First-principles data

| formula | space group | system | theory | calculated band gap Eg [eV] |
|---|---|---|---|---|
| monoclinic Sn₄CO | P2/m, no. 10 | - | HSE06 | 0.0 |
| tetragonal CaSn₂Sb | P4/mmm, no. 123 | (001) in-plane biaxial strain of -4.5% | HSE06 | 0.0 |